With AM05, we obtain for Bi₂O₂S in P-3m1, trigonal ((0001) in-plane biaxial strain of +1%) a calculated E_g of 1.64 eV.
With HSE06, we obtain for OsFeP4 in P2/m a cell volume per atom of 13.5 A^3/atom.
With r2SCAN, we obtain for Sr₂CN₂F₂ in P-3m1, trigonal (uniaxially strained by +1% along [1-100]) a total energy per atom referenced to zero strain of 0.377 meV atom⁻¹ and an axial stress under uniaxial loading (tensile positive) of 0.717 GPa.
With SevenNet-0+D3(BJ) (machine-learned potential), we obtain for BeHg₃S₂Se₂ in Fmm2, orthorhombic (under biaxial strain of +2% in the (001) plane, other dimensions fixed) (remark: without LO-TO splitting) a maximum zone-center phonon frequency (no LO-TO splitting) of 484 1/cm.
With EAM (force field), we obtain for W₂AuPd₃ in Pmm2, orthorhombic (uniaxially strained by +1.6% along [001]) a cell volume per atom of 16.5 A^3/atom.
Calculations on zincblende SiGe (uniaxially strained by +2.25% along [110]) with r2SCAN yield a density of 3.873 g cm⁻³, a mean nearest-neighbor separation of 2.402 Å, a shortest bond length from Si to its first coordination sphere of 2.402 Å, a longest Si–neighbour distance in the first coordination sphere of 2.422 Å and an average lateral strain of -0.418 %.
Calculations on Se₂PtS₆ in C2/m, monoclinic with HSE12s yield a calculated E_g of 1.28 eV.
Calculations on B₄N₂PAs in P3m1, trigonal (P = 6 GPa) with HISS (remark: without LO-TO splitting) yield a maximum zone-center phonon frequency (no LO-TO splitting) of 1128 1/cm.